First-principles data

Formula & Case & Method & DOS within ~0.4 eV of EF [states/eV per atom] \\
\hline
C54 titanium disilicide & neutral nitrogen interstitial (N_i), under +2.4% of biaxial strain in the (001) plane, 36-atom cell & AM05 & 0.354 \\